## CuAu3 (Pmmm)
DFT (PBEsol) results
formation energy from the elements: -0.03 eV per atom
measured: CuAu3 (phase not stated): formation enthalpy = -16.1 kJ/mol (298 K)

## HgLi2SiSe4 (Pmn2_1)
PET-MAD-S 1.6 (machine-learned potential) results
formation energy from the elements: -0.85 eV per atom

## Ag2SnSe2Te (Cmc21)
DFT-LDA results
remark: doubtful: it includes the strain energy of another functional's geometry
formation energy from the elements: -0.05 eV per atom

## MoCr (Fd-3m)
r2SCAN meta-GGA results
formation energy from the elements: 0.25 eV per atom

## FeCo6Ga5 (Cmmm)
HSE06 hybrid DFT results
remark: doubtful: it includes the strain energy of another functional's geometry
formation energy from the elements: -0.18 eV per atom

## PbCs2F2Cl2 (I4/mmm)
r2SCAN+SOC results
remark: doubtful: it includes the strain energy of another functional's geometry
formation energy from the elements: -2.32 eV per atom

## InAuMg (F-43m)
MACE-MPA-0 (machine-learned potential) results
formation energy from the elements: -0.40 eV per atom

## ZnMgCu4Au2 (C222)
DFT (PBEsol) results
formation energy from the elements: -0.16 eV per atom

## Ba3La3AsP2Se3 (Cm)
MS2 results
remark: doubtful: it includes the strain energy of another functional's geometry
formation energy from the elements: -1.84 eV per atom

## AgPt2IrO6 (R3)
HSE06 hybrid DFT results
formation energy from the elements: -0.25 eV per atom

## Cd2TlRbK2Si2S8 (P222)
WC results
remark: doubtful: it includes the strain energy of another functional's geometry
formation energy from the elements: -0.93 eV per atom

## CuLaSTe (P2_1/c)
HSE06 hybrid DFT results
formation energy from the elements: -1.53 eV per atom

## Mg4Ca4Si3Ge (I4mm)
SevenNet-0 (machine-learned potential) results
formation energy from the elements: -0.47 eV per atom

## BaSiSe3 (C2/m)
r2SCAN+SOC results
remark: doubtful: it includes the strain energy of another functional's geometry
formation energy from the elements: -1.33 eV per atom

## Sc3Ag3Te2Se4 (C2/m)
LAK results
remark: doubtful: it includes the strain energy of another functional's geometry
formation energy from the elements: -1.09 eV per atom

## Hf2TiWNi2Si6 (Cm)
PET-OMat-S (machine-learned potential) results
formation energy from the elements: -0.44 eV per atom

## TiWO4 (P2_1)
r2SCAN meta-GGA results
formation energy from the elements: -2.56 eV per atom

## tetragonal barium magnesium disilicate
r2SCAN meta-GGA results
formation energy from the elements: -3.26 eV per atom

## Rh2Ti2Y (I4/mmm)
r2SCAN meta-GGA results
formation energy from the elements: -0.72 eV per atom

## Sn2SrRb2Se4 (C2/m)
LAK results
remark: doubtful: it includes the strain energy of another functional's geometry
formation energy from the elements: -1.18 eV per atom

## Mo8W (I4/mmm)
PET-OMat-S (machine-learned potential) results
formation energy from the elements: 0.00 eV per atom

## Ga3CdZn2V (C2/m)
PET-MAD-S 1.6 (machine-learned potential) results
formation energy from the elements: -0.05 eV per atom

## CoMoSi (Pnma)
TM results
remark: doubtful: it includes the strain energy of another functional's geometry
formation energy from the elements: -0.58 eV per atom

## Sn2Ge2RuP4 (P1)
MS-PBEl results
remark: doubtful: it includes the strain energy of another functional's geometry
formation energy from the elements: -0.13 eV per atom